Compound & Symmetry & Case & Functional & Result \\
\hline
Hf₂PtSi₂ & P4/mbm & neutral Pt antisite on the Hf site (PtHf), cell size N_atoms = 40 & DFT (r2SCAN) & maximum change in position of a host atom 0.113 angstrom \\
CSiGe₂ & Pmn2₁ & - & r2SCAN+rVV10 & D(E) averaged from about 0.4 eV below to about 0.4 eV above EF 0.044 states/eV per atom \\